First-principles data

- Rh4CuZnGa2 [P4/mmm], P4/mmm order with 100% unlike pairs: GGA-PBEsol N(E) within ~0.4 eV of E_F 0.673 states/eV per atom
- Ru5Pt2Si2Ge2 [P3m1], at 10 GPa: GGA-PBEsol N(E) within ~0.4 eV of E_F 0.648 states/eV per atom
- CoPd2NiSi4 [Pm, no. 6], -1% (001) biaxial strain: GGA-PBEsol N(E) within ~0.4 eV of E_F 0.281 states/eV per atom, total energy per atom referenced to zero strain 2.884 meV/atom, mean in-plane stress σ_∥ (positive = tensile) -3.467 GPa
- Hf2WSi3C6 [P3m1]: TASK N(E) within ~0.4 eV of E_F 0.161 states/eV per atom
- Hf4Ag3AuCu16 [P-43m, no. 215], pressure: 3 GPa: r²SCAN N(E) within ~0.4 eV of E_F 0.414 states/eV per atom
- Zr4S2Se5Te [P3m1], +1.5% biaxial strain in the (0001) plane: sX-LDA (remark: doubtful) N(E) within ~0.4 eV of E_F 0.180 states/eV per atom
- HfTaTeSSe2 [Pm], +2.4% biaxial strain in the (001) plane, other dimensions held: HSE12 N(E) within ~0.4 eV of E_F 0.357 states/eV per atom
- FeRuGa [P1, no. 1]: r²SCAN N(E) within ~0.4 eV of E_F 0.718 states/eV per atom, spin polarization ratio near the Fermi energy -11.35 %, maximum local spin moment 2.763 μB
- PdAu [Imma, no. 74]: GGA-PBEsol (remark: doubtful: the k-mesh, or the interpolation on it, may be too coarse) N(E) within ~0.4 eV of E_F 0.878 states/eV per atom
- Ga6SeTe8 [P3m1, no. 156]: rev-vdW-DF2 N(E) within ~0.4 eV of E_F 0.456 states/eV per atom
- CsUAuSe3 [Cmcm, no. 63]: LDA N(E) within ~0.4 eV of E_F 1.103 states/eV per atom, spin polarization ratio near the Fermi energy 97.56 %, maximum local spin moment 2.040 μB
- CoCu3In2 [Cm, no. 8]: GGA-PBEsol N(E) within ~0.4 eV of E_F 0.627 states/eV per atom, spin polarization ratio near the Fermi energy -40.24 %, maximum local spin moment 1.055 μB
- Ti7In4 [R-3m], +1% uniaxial strain along [0001], other dimensions held: BEEF-vdW N(E) within ~0.4 eV of E_F 1.317 states/eV per atom, spin polarization ratio near the Fermi energy -6.31 %
- AgZn5 [I4/mcm, no. 140]: GGA-PBEsol N(E) within ~0.4 eV of E_F 0.277 states/eV per atom
- B6P3BiSb2 [P3m1, no. 156]: r²SCAN N(E) within ~0.4 eV of E_F 0.050 states/eV per atom, arithmetic mean of the Voigt and Reuss shear moduli 101.3 GPa, Young's modulus (Voigt–Reuss–Hill average) 238.0 GPa, C11 257.1 GPa, C12 60.25 GPa, C13 37.51 GPa
- CoGe2 [Cmce], +4.5% biaxial strain in the (100) plane: GGA-PBEsol N(E) within ~0.4 eV of E_F 0.520 states/eV per atom, total energy per atom referenced to zero strain 41.89 meV/atom, mean in-plane stress σ_∥ (positive = tensile) 9.938 GPa
- La4FeCuCo2Ge8 [Cm, no. 8]: r2SCAN+SOC N(E) within ~0.4 eV of E_F 0.510 states/eV per atom
- TiMo3Se5Te3 [Cm, no. 8], +1.5% (100) biaxial strain: rev-vdW-DF2 N(E) within ~0.4 eV of E_F 0.407 states/eV per atom, total energy per atom referenced to zero strain 4.421 meV/atom, mean in-plane stress σ_∥ (positive = tensile) 2.102 GPa
- Rh5PtAl6 [Cmmm]: WC N(E) within ~0.4 eV of E_F 0.327 states/eV per atom
- 4Hb-TaSe2 [P63/mmc], -1.2% biaxial strain in the (10-10) plane: TM N(E) within ~0.4 eV of E_F 0.542 states/eV per atom
- Mn2Hf2CSi2 [I4/mmm], no spin: r²SCAN N(E) within ~0.4 eV of E_F 0.823 states/eV per atom, energy relative to the FM-initialized state 214.7 meV per Mn atom
- Co5GaC2 [Immm, no. 71], +1% (001) biaxial strain: HSE06 N(E) within ~0.4 eV of E_F 0.250 states/eV per atom, spin polarization ratio near the Fermi energy -7.78 %, maximum local spin moment 1.982 μB
- Ce2CoIr3B4C2 [C222]: TPSS (remark: doubtful: the average over energy may be far from the value at the Fermi level itself, and can even change the other way) N(E) within ~0.4 eV of E_F 1.013 states/eV per atom
- LaGa3 [I4/mmm, no. 139]: PBEsol+SOC N(E) within ~0.4 eV of E_F 0.600 states/eV per atom